Computed values

SiO2 (I41/amd) / MACE-MPA-0 (machine-learned potential) / energy per atom referenced to the P1 structure: 226.2 meV/atom